Calculated properties

r2SCAN run on NaTlBaO3 [Cc, monoclinic] finished: K0 = 73 GPa
r2SCAN run on Lu2Te3 [Fddd, orthorhombic] finished: calculated Eg = 0.93 eV